Calculated properties

Q: What does PBEsol give for TiRu₄Ge₃(100) [I4/mmm] (10.6-Å-thick slab) (remark: doubtful)?
A: The D(E) averaged from about 0.2 eV below to about 0.2 eV above EF is 0.510 states/eV per atom.

Task: estimate the PBEsol result for MgSc₂Ni(110) [P4/mmm] (6.8-Å-thick slab).
Answer: D(E) averaged from about 0.2 eV below to about 0.2 eV above EF 0.949 states/eV per atom